crystal  symmetry  case  functional  ε_s  observed
B1 SrO  -  -0.8% equibiaxial strain in (001)  r2SCAN meta-GGA  16.5  unstrained SrO (rocksalt, Fm-3m): static permittivity = 13.1
Rb2TeO3  P321  -  GGA-PBEsol  7.8  -